LiAlO2 (lithium aluminate) [P3m1] by DFT (PBE) => static dielectric constant 7.8
Ge2Mn2Si3V4 [Ibam] by DFT (PBE) => magnetic moment 0.46 μB/atom
24R-silicon carbide, under biaxial strain of +1.5% in the (0001) plane by DFT (PBEsol) => calculated bandgap 1.52 eV [experiment: unstrained SiC (24R, R3m): band gap = 2.73 eV (indirect, exciton energy gap (exciton binding energy not added), low temperature, optical absorption and luminescence)]
Hg2Mg5SeTe6 [Imm2] by PBE+D4 => electron effective mass m* 0.13 mₑ
Hf2Si6Ti [C222], with the lattice vectors of TiTa2Si6 by DFT (PBE) => density of states N(E) averaged over approximately EF ± 0.2 eV 0.365 states/eV per atom
Pb2W [P6_222] by PET-OMAD-S (machine-learned potential) => ΔEf 1.04 eV atom⁻¹
AlN2Y [R-3m] by DFT (PBEsol) => elastic tensor component C13 96.98 GPa, elastic tensor component C33 412.6 GPa, elastic tensor component C44 114.1 GPa
In2LaLuO6 [R32] by DFT (PBEsol) => ΔEf -2.46 eV atom⁻¹
Cl2ORu, two-dimensional structure by DFT (PBE) => minimum optical phonon frequency ω_min at the Γ point (imaginary modes negative) 130.7 cm⁻¹
ordered MoS0.5Se1.5, two-dimensional structure, uniaxial Δa/a0 = +4%, with a the shortest lattice vector by GFN1-xTB (tight binding) => calculated direct gap Eg,dir 1.163 eV
ordered SnS1.5Se0.5 [P3m1] by PBE+D3(BJ) => calculated bandgap 0.61 eV
ordered Ta0.5Nb0.5P [Imm2], under biaxial strain of +1% in the (001) plane by DFT (PBEsol) => strain energy 3.436 meV/atom, average in-plane normal stress (+ tensile, − compressive) 3.663 GPa